DFT results

compound & symmetry & theory & shear modulus (Hill average) [GPa] & Young's modulus (Hill average) [GPa] & elastic constant C11 [GPa] & elastic constant C12 [GPa] & elastic constant C13 [GPa] & elastic constant C33 [GPa] \\
\hline
tetragonal Pd9ZnBi2 & P4/mmm & PET-MAD-S 1.6 (machine-learned potential) & 43.11 & 116.6 & 177.3 & 108.5 & 109.8 & 173.9 \\